compound  space group  method  result
AuS4Ti2  No. 227  DFT-r2SCAN  K0 98 GPa
NiRhTa  No. 194  DFT-r2SCAN  bare plasma frequency ωpl 2.63 eV; root-mean-square Fermi velocity 3.81 ×10⁵ m/s; product of resistivity and mean free path 31.5 ×10⁻¹⁶ Ω m²; minimum plasma frequency 2.27 eV; Drude plasma energy (maximum over directions) 2.80 eV; resistivity × MFP along the best axis 29.9 ×10⁻¹⁶ Ω m²